DFT results

ScCo2 (Fd-3m) | r2SCAN | density of states within about 0.2 eV of the Fermi energy: 0.928 states/eV per atom | spin polarisation in the vicinity of the Fermi level: -59.09 % | maximum atom-resolved spin moment: 1.441 Bohr magnetons